We ran PBEsol on Sc4AsSe4 in I4/m and found that its mean density of states in a window of roughly ±0.2 eV centred on EF is 0.282 states/eV per atom, its Hill shear modulus is 45.97 GPa, its Hill Young's modulus EH is 112.6 GPa, its single-crystal elastic constant C11 is 146.1 GPa, its single-crystal elastic constant C12 is 24.39 GPa and its single-crystal elastic constant C13 is 25.05 GPa.

When IO5Sr2(100) surface in #5 (13.6-Å-thick slab) is calculated with PBEsol, the mean density of states in a window of roughly ±0.2 eV centred on EF is 0.463 states/eV per atom.

We ran LDA on Ca2Cu2Sn(010) surface in #15 (5.6-Å-thick slab) and found that its work function is 2.7 eV.

We ran PBEsol on AlAs5B2Ga2(11-20) surface in #160 (3.7-Å-thick slab) (remark: doubtful: this method may have relaxed the cell to another structure than the given one) and found that its computed minimum vertical band gap is 1.004 eV.